First-principles data

With DFT (PBE), we obtain for a (010)-oriented yttrium niobate surface (space group No. 13) (10.8 Å film) an E_vac − E_VBM of 7.02 eV.
With DFT (PBE), we obtain for a (110)-oriented chalcopyrite silver gallium sulfide surface (10.2 Å film) a surface formation energy of 0.33 J m-2.
With DFT (r2SCAN), we obtain for a (110)-oriented SiGe surface (space group No. 44) (3.4 Å film, hydrogen-capped) an E_vac − E_VBM of 5.07 eV.
Calculations on Co₃Ti₃Si₂Ge (space group No. 174) with WC yield a D(E) averaged from about 0.4 eV below to about 0.4 eV above EF of 0.773 states/eV per atom, a spin polarisation of the electronic states near the Fermi level of 1.00 % and a largest local magnetic moment (spin contribution) of 0.046 Bohr magnetons.
With hybrid DFT (HSE06), we obtain for SnGe2N4 (space group Imma) a calculated max. energy gap near EF of 2.048 eV and a calculated energy of the lowest unoccupied state relative to the highest occupied state of 2.048 eV.
With DFT (PBE), we obtain for a (100)-oriented Be₂CaGe₂ surface (space group No. 129) (8.1 Å film) an average nearest-neighbor distance ⟨dNN⟩ of 2.463 Å, a slab thickness between the outermost nuclei of 6.341 Å and a minimum distance between any two atoms of 2.282 Å.
Calculations on a neutral Ge-site vacancy in GeSiO₄ (space group No. 13) (24-atom cell) with DFT (PBE) yield a cell spin magnetic moment of 4 Bohr magnetons and a largest local magnetic moment (spin contribution) of 0.487 Bohr magnetons.
Calculations on the (10-10) surface of TaN (space group P-62m) (6.0 Å film) with DFT (PBEsol) yield a D(E) averaged from about 0.2 eV below to about 0.2 eV above EF of 0.543 states/eV per atom.